DFT results

| crystal | space group | system | theory | remark | result |
|---|---|---|---|---|---|
| In4S4TeSe | Imm2 | +4.5% shear strain between [010] and [001] | LDA | - | ΔE vs. the undeformed cell 2.562 meV/atom; shear stress 0.624 GPa |
| Si2CGe | P-4m2 | -1.5% uniaxial strain along [100], other dimensions held | HSE06 | - | ΔE vs. the undeformed cell 2.999 meV/atom; uniaxial stress (+ tensile, − compressive) -4.261 GPa |
| TaCoGe | P4/nmm | -0.75% uniaxial strain along [001] | SevenNet-l3i5 (machine-learned potential) | - | ΔE vs. the undeformed cell 0.380 meV/atom; uniaxial stress (+ tensile, − compressive) -1.160 GPa |
| KAuC2 | P42/mmc | -1.2% biaxial strain in the (001) plane | r²SCAN+rVV10 | - | ΔE vs. the undeformed cell 5.359 meV/atom; average in-plane stress (tensile positive) -3.108 GPa |
| SnPbSe2 | P4/mmm | +0.8% biaxial strain in the (001) plane | sX-LDA | - | ΔE vs. the undeformed cell 1.612 meV/atom; average in-plane stress (tensile positive) 1.212 GPa |
| AlSb | P42/mnm | -1% uniaxial strain along [110] | SCAN+rVV10 | - | ΔE vs. the undeformed cell 0.518 meV/atom; uniaxial stress (+ tensile, − compressive) -0.524 GPa |
| Ir7Ti | Fm-3m | -1% biaxial strain in the (001) plane | GFN1-xTB (tight binding) | - | ΔE vs. the undeformed cell 3.383 meV/atom; average in-plane stress (tensile positive) -3.803 GPa |
| TiMg6O8 | Fm-3m | +1.5% uniaxial strain along [001], other dimensions held | rigid-ion Morse (force field) | - | ΔE vs. the undeformed cell 1.565 meV/atom; uniaxial stress (+ tensile, − compressive) 3.141 GPa |
| Al2InNAs2 | P3m1 | -1.5% biaxial strain in the (0001) plane | PBEsol+D3(BJ) | - | ΔE vs. the undeformed cell 5.056 meV/atom; average in-plane stress (tensile positive) -2.769 GPa |
| TiNi2 | Cmcm | +1% uniaxial strain along [010] | r2SCAN | - | ΔE vs. the undeformed cell 0.534 meV/atom; uniaxial stress (+ tensile, − compressive) 1.587 GPa |
| KTe | Pbam | -0.8% biaxial strain in the (001) plane | PET-MAD-S 1.6 (machine-learned potential) | - | ΔE vs. the undeformed cell 0.507 meV/atom; average in-plane stress (tensile positive) -0.289 GPa |
| GaAl3P2Sb2 | R3m | +2.4% shear strain between [11-20] and [1-100] | PET-MAD-S 1.6 (machine-learned potential) | - | ΔE vs. the undeformed cell 1.691 meV/atom; shear stress 0.882 GPa |
| rutile SnO2 | - | +3.6% biaxial strain in the (110) plane, other dimensions held | r2SCAN | - | ΔE vs. the undeformed cell 50.71 meV/atom; average in-plane stress (tensile positive) 17.01 GPa |
| NbAlO4 | P2/c | -2% biaxial strain in the (100) plane | LDA | - | ΔE vs. the undeformed cell 4.515 meV/atom; average in-plane stress (tensile positive) -2.896 GPa |
| SnPtPd2 | P4/mmm | -4.5% biaxial strain in the (001) plane, other dimensions held | MACE-MPA-0 (machine-learned potential) | - | ΔE vs. the undeformed cell 86.95 meV/atom; average in-plane stress (tensile positive) -20.88 GPa |
| IrMn3Hf2 | R-3m | -3% biaxial strain in the (11-20) plane | SevenNet-0 (machine-learned potential) | not the ground state; doubtful: it relaxed to a cell whose proportions differ from the given one's by over 8% | ΔE vs. the undeformed cell 17.63 meV/atom; average in-plane stress (tensile positive) -6.262 GPa |
| ordered In0.5Al0.5P | P-4m2 | +3% biaxial strain in the (100) plane, other dimensions held | PBEsol | - | ΔE vs. the undeformed cell 21.82 meV/atom; average in-plane stress (tensile positive) 4.806 GPa |
| scheelite-type VLuO4 | - | +1% biaxial strain in the (110) plane | PET-MAD-S 1.6 (machine-learned potential) | - | ΔE vs. the undeformed cell 1.660 meV/atom; average in-plane stress (tensile positive) 2.329 GPa |
| CaGe2O5 | P-1 | +2% biaxial strain in the (100) plane, other dimensions held | PBEsol | doubtful: two programs disagree under PBEsol | ΔE vs. the undeformed cell 9.223 meV/atom |
| Ga5N3As2 | R3m | +2% biaxial strain in the (10-10) plane | PBEsol0 | - | ΔE vs. the undeformed cell 9.909 meV/atom; average in-plane stress (tensile positive) 5.423 GPa |
| Rb2PbCd2Se4 | C2/m | +2% uniaxial strain along [010] | r2SCAN | - | ΔE vs. the undeformed cell 1.664 meV/atom; uniaxial stress (+ tensile, − compressive) 0.841 GPa |
| kesterite SnZnCu2S4 | - | +3.6% biaxial strain in the (001) plane, other dimensions held | r2SCAN | - | ΔE vs. the undeformed cell 24.50 meV/atom; average in-plane stress (tensile positive) 5.049 GPa |
| Sr2OI2 | Ibam | +1% biaxial strain in the (100) plane | r²SCAN+D4 | - | ΔE vs. the undeformed cell 0.813 meV/atom; average in-plane stress (tensile positive) 0.409 GPa |
| Cu2HgTiSSe3 | Cm | +3% shear strain between [001] and [010] | SevenNet-l3i5+D3(BJ) (machine-learned potential) | - | ΔE vs. the undeformed cell 0.731 meV/atom; shear stress 0.347 GPa |
| TeSe2 | C2/m | -3% biaxial strain in the (100) plane | PBEsol+D3(BJ) | - | ΔE vs. the undeformed cell 13.75 meV/atom; average in-plane stress (tensile positive) -2.421 GPa |
| Al3Ni5 | Cmmm | -1% biaxial strain in the (100) plane | PET-OMat-S (machine-learned potential) | - | ΔE vs. the undeformed cell 1.264 meV/atom; average in-plane stress (tensile positive) -1.783 GPa |
| Ru2YGeSi | I4mm | +1% biaxial strain in the (001) plane | r2SCAN | - | ΔE vs. the undeformed cell 3.156 meV/atom; average in-plane stress (tensile positive) 2.937 GPa |
| Al2GeSe | I-42d | +1% biaxial strain in the (001) plane | r2SCAN | - | ΔE vs. the undeformed cell 1.455 meV/atom; average in-plane stress (tensile positive) 0.971 GPa |
| B3N2P | I-4m2 | -1.6% uniaxial strain along [110] | GAM | - | ΔE vs. the undeformed cell 3.244 meV/atom; uniaxial stress (+ tensile, − compressive) -7.987 GPa |
| ordered Ba0.8Sr0.2Te | R-3m | +1.2% uniaxial strain along [0001] | PBEsol | - | ΔE vs. the undeformed cell 0.580 meV/atom; uniaxial stress (+ tensile, − compressive) 0.386 GPa |
| Cs4TlI4Cl | I4 | +1.6% uniaxial strain along [100] | PET-OMAD-S (machine-learned potential) | - | ΔE vs. the undeformed cell 0.583 meV/atom; uniaxial stress (+ tensile, − compressive) 0.226 GPa |
| ordered Sn0.125Si0.875 | R3 | +4.5% biaxial strain in the (0001) plane, other dimensions held | PBEsol | - | ΔE vs. the undeformed cell 41.19 meV/atom; average in-plane stress (tensile positive) 6.923 GPa |